Compound, Symmetry, Case, Theory, Remark, Mean electron mass [m_e]
LiInO2, I41/amd, -, DFT (LDA), -, 0.29
Mn1 S1, "Cmc2_1, orthorhombic", "ε = +1.5% along [100], all other strain components zero", DFT-PBEsol, doubtful, 2.17